We ran PBEsol on MgCd3Se4 [P-42m] (on the lattice of MnCd3Se4) and found that its mean distance to the nearest neighbour is 2.574 Å and its mean distance from the Mg site to its 4 nearest neighbours is 2.551 Å.

We ran PBEsol on chalcopyrite CuBS₂ ((110) in-plane biaxial strain of +1%) and found that its energy relative to the unstrained cell is 2.271 meV/atom and its mean in-plane stress, positive in tension is 2.613 GPa.

When Ti₂CSi MAX phase is calculated with PBEsol, the lowest optical phonon at the zone centre (negative if imaginary) is 122.0 cm⁻¹.

We ran r2SCAN on tetragonal BaMoS₄ [I4₁/a] and found that its energy of formation is -1.20 eV/atom.

We ran r2SCAN on tetragonal Cs₂AgTlCl₅F [I4mm] and found that its calculated band gap is 0.36 eV.

When orthorhombic barium silicide ((010) in-plane biaxial strain of -0.8%) is calculated with PBEsol (remark: doubtful), the mean electronic relative permittivity is 14.58 and the long-wavelength refractive index (mean over directions) is 3.818.

We ran LDA on tetragonal TiMo₂N [P4/nmm] and found that its energy of formation is -1.00 eV/atom.

We ran PBEsol on tetragonal GeSn₄SeTe₄ [I4mm] (remark: doubtful: the cells may differ in a second way, such as a distortion that only some of them made, so their differences needn't come from the stated change; without LO-TO splitting) and found that its top optical phonon is 139 cm-1.

When orthorhombic ScGaTe₃ [Cmc2₁] is calculated with SOGGA11, the calculated smallest direct gap is 0.402 eV.

We ran PBEsol on ilmenite-type zinc metatitanate [R-3] ((0001) in-plane biaxial strain of +2.4%) and found that its energy relative to the unstrained cell is 14.57 meV/atom and its mean in-plane stress, positive in tension is 9.342 GPa.

We ran PBEsol on tetragonal K₅AgO₂S [P4/mmm] and found that its bulk modulus is 27 GPa.

When orthorhombic Ta₄Nb₂Mo [Cmmm] is calculated with r2SCAN, the density is 13.18 g/cm³, the mean distance to the nearest neighbour is 2.690 Å, the lattice constant a is 5.216 Å, the lattice constant b is 8.920 Å, the lattice constant c is 5.448 Å and the mean distance from Nb to its 4 nearest neighbours is 2.596 Å.

We ran r2SCAN on tetragonal PtAl₄Ge [P4/mmm] and found that its energy of formation is -0.51 eV/atom.

When rhombohedral PbB₂SnO₆ [R-3] is calculated with r2SCAN, the hole mass (harmonic mean over directions) is 1.891 m_e.

We ran MACE-MPA-0 (machine-learned potential) on monoclinic TaPt₅ [C2/m] ((001) in-plane biaxial strain of +1.5%) and found that its energy relative to the unstrained cell is 7.548 meV/atom and its mean in-plane stress, positive in tension is 5.001 GPa.

When ZrTi2O6 [Cm] is calculated with LDA+U, the volume is 11.4 Å³/atom.

We ran AM05 on rhombohedral TaZrCrMo₃ [R3m] and found that its volume is 16.3 Å³/atom.

When orthorhombic WCo₂ [Cmcm] is calculated with PBEsol, the density of states within about 0.2 eV of the Fermi level is 1.020 states/eV per atom.

When α-lead monoxide is calculated with r2SCAN+rVV10 (remark: without LO-TO splitting), the top optical phonon is 421 cm-1.

When tetragonal B₂AsP [P-4m2] (periodic 3/3 multilayer) is calculated with r2SCAN, the volume is 12.7 Å³/atom.

When Al2AsSb [P3m1] (at 0.5 GPa) is calculated with r2SCAN, the volume is 25.9 Å³/atom.

When rhombohedral Al₄P₂AsSb [R3m] ((0001) plane strained biaxially by +3%, remaining dimensions unchanged) is calculated with HSE06, the calculated band gap is 1.23 eV.

When tetragonal SrMg₂InZn [I4mm] (in the unit cell of SrMg₂InSn) is calculated with HSE06, the density of states within about 0.2 eV of the Fermi level is 0.531 states/eV per atom.

We ran mBEEF on monoclinic K₃Lu₃Se₂S₄ [C2/m] and found that its calculated band gap is 2.88 eV.